We ran r2SCAN+rVV10 on Rb2ReI2Br4 in I4/m and found that its atomic volume is 34 Å3/atom.